Computed values

GGA-PBEsol gives Cs2Na10Pt13Cu10 [C2/m] a formation enthalpy of -0.13 eV per atom.
r2SCAN+rVV10 gives SrY2Te4 [R-3m] a formation enthalpy of -1.72 eV per atom.
r²SCAN gives Be1 O7 Pb2 Si2 [P-421m] a formation enthalpy of -2.44 eV per atom.
r2SCAN+rVV10 predicts that Cl1 I1 Pb1 [P4/nmm] has a formation enthalpy of -1.09 eV per atom.
r²SCAN gives Y4CuAu3Si4 [P63/mmc] a formation enthalpy of -0.87 eV per atom.
r2SCAN+U+rVV10 gives FeReO5 [P4/n] a formation enthalpy of -1.65 eV per atom.
r²SCAN predicts that NaY11Zr3TcO24 [P1] has a formation enthalpy of -3.58 eV per atom.
r²SCAN predicts that Ba1 Cu1 H4 La1 O1 [Ama2] has a formation enthalpy of -1.11 eV per atom.